DFT results

| crystal | space group | case | functional | remark | IP [eV] | lab value |
|---|---|---|---|---|---|---|
| orthorhombic CsCNS(100) | #62 | film 4.0 angstroms in thickness | HSE06@PBE | - | 6.57 | - |
| GeTiO₃ | - | 2D slab | GGA-PBEsol | - | 5.72 | - |
| trigonal Ag₂BaS₂(101̄1) | #164 | film 13.5 angstroms in thickness | GGA-PBEsol | - | 4.82 | - |
| tetragonal ordered Hf₀.₅Ti₀.₅O₂(100) | #119 | film 7.8 angstroms in thickness | GGA-PBE | - | 6.86 | - |
| rhombohedral ordered AlP₀.₅As₀.₅(112̄0) | #160 | film 13.8 angstroms in thickness | HSE06 | - | 5.94 | - |
| orthorhombic Ta₂O₅(010) | #59 | film 13.1 angstroms in thickness | HSE06@PBE | - | 6.85 | - |
| monoclinic ordered Hf₀.₅Zr₀.₅O₂(010) | #11 | film 3.6 angstroms in thickness | GGA-PBEsol | - | 6.14 | - |
| wurtzite InN | P63mc | (11-20) surface, 7.2 Å film | r2SCAN0 | - | 6.36 | - |
| gamma-InSe | #160 | 2D slab, 3 ML | PBE+D3(BJ) | - | 5.48 | - |
| zinc-blende AlP | F-43m | (110) surface, 7.8 Å film | GGA-PBE | - | 5.78 | - |
| BiAsSe2Te | R3m | sheet, 1 layer | LDA | doubtful | 6.01 | - |
| rhombohedral ordered K₀.₅Na₀.₅F(112̄0) | #166 | film 7.0 angstroms in thickness | GGA-PBEsol | - | 5.91 | - |
| monoclinic ordered In₀.₅Ga₀.₅As(010) | #8 | film 4.1 angstroms in thickness | GGA-PBEsol | - | 5.18 | - |
| Sb₂Se₃ | - | 2D slab | HSE06@PBE | - | 5.42 | - |
| LiSbO2 | P4mm | sheet, 3 layers | PBE0@PBE | - | 5.90 | - |
| 4H-SnS2 | P63mc | sheet, 2 layers | PBE+D3(BJ) | - | 6.72 | SnS2 (P-3m1): ionisation energy 6.44 eV (single crystal, 300 K, slight surface contamination, possible band bending, XPS) |
| Pb4S2SeTe | R3m | (11-20) surface, 4.4 Å film | BLYP | - | 4.46 | - |
| tetragonal ordered Cd₀.₂Zn₀.₈Se(100) | #119 | film 8.2 angstroms in thickness | GGA-PBEsol | - | 5.80 | - |
| monoclinic ordered W₀.₅Mo₀.₅Te₂ | #8 | 2D slab, 2 ML | PBE+D3(BJ) | doubtful | 4.69 | - |
| GaLiSe₂ | - | (112̄0) slab, ~8 Å thick, indexed on the ordered crystal's axes, outermost Se replaced by Te | GGA-PBEsol | - | 5.68 | - |
| M'-TaYO₄(010) | #13 | film 5.5 angstroms in thickness | r²SCAN | - | 7.99 | - |
| orthorhombic ordered Sc₀.₅Al₀.₅N(010) | #33 | film 3.4 angstroms in thickness | r2SCAN+rVV10 | - | 4.48 | - |
| rhombohedral ordered In₀.₅Ga₀.₅As₀.₅Sb₀.₅(112̄0) | #160 | film 6.4 angstroms in thickness | LDA | - | 4.99 | - |
| Bi2Cl3I3 | - | sheet | revPBE+D3(BJ) | doubtful | 6.71 | - |